crystal	symmetry	theory	remark	ΔE relative to R3̄ [meV atom⁻¹]
MoHgF₆	#225	LDA	doubtful: it includes the strain energy of another functional's geometry	160.5
rubidium germanium chloride	#63	WC	doubtful: it includes the strain energy of another functional's geometry	-26.19